| Compound | Space group | Case | Method | Formation enthalpy [eV atom⁻¹] |
|---|---|---|---|---|
| BeTa2O4 | Pmn21 | no spin | DFT (r2SCAN) | -2.53 |